{"formula": "tetragonal LiCa2CuN2 (lithium calcium copper nitride)", "sg": "No. 136", "xc": "r2SCAN meta-GGA", "shear modulus [GPa]": 45, "Young's modulus [GPa]": 115}
{"formula": "BeSiAsP", "sg": "Cc", "xc": "r2SCAN meta-GGA", "density [g/cm³]": 3.34, "energy above competing phases [meV/atom]": 4, "cohesive energy [eV/atom]": 4.05}
{"formula": "hexagonal LaAu2Zn3 intermetallic", "sg": "No. 191", "xc": "r2SCAN meta-GGA", "shear modulus [GPa]": 37, "Young's modulus [GPa]": 99}
{"formula": "tetragonal CeTiGe (cerium titanium germanide)", "sg": "No. 139", "xc": "r2SCAN meta-GGA", "density [g/cm³]": 6.30, "energy above competing phases [meV/atom]": -29, "cohesive energy [eV/atom]": 4.90, "states at Fermi level [per eV per atom]": 0.45}
{"formula": "orthorhombic ZrCuSn intermetallic", "sg": "No. 62", "xc": "r2SCAN meta-GGA", "energy of formation [eV/atom]": -0.43}
{"formula": "triclinic Li7W5O16 (lithium tungsten oxide)", "sg": "No. 1", "xc": "r²SCAN+U+rVV10, with HSE06's ε∞", "static permittivity": 15.1}
{"formula": "hexagonal BaRh2Zn3 intermetallic", "sg": "No. 191", "xc": "r2SCAN meta-GGA", "shear modulus [GPa]": 36, "Young's modulus [GPa]": 95}
{"formula": "rhombohedral In2Ti5N3 (indium titanium nitride)", "sg": "No. 166", "xc": "r2SCAN meta-GGA", "energy of formation [eV/atom]": -1.35}
{"formula": "cubic ordered ZnSe0.25S0.75", "sg": "No. 215", "xc": "r²SCAN+rVV10", "shear modulus [GPa]": 34, "Young's modulus [GPa]": 88}
{"formula": "rhombohedral Ti2Al4C5 (titanium aluminum carbide)", "sg": "No. 166", "xc": "r2SCAN meta-GGA", "volume [Å³/atom]": 10.9}
{"formula": "ZrP2", "sg": "Pnma", "xc": "r2SCAN meta-GGA", "root-mean-square Fermi velocity [10⁵ m/s]": 5.21}
{"formula": "orthorhombic Sc3SiS2", "sg": "No. 71", "xc": "r2SCAN meta-GGA", "product of λ and the phonons' mean square energy [meV²]": 208, "logarithmic mean energy of the phonons that couple in r2SCAN, with any correction for spin-orbit coupling [meV]": 26.8}